Simulation summary

HfTiTe4 in P2/m; HSE06+D3(BJ); calculated band gap 0.00 eV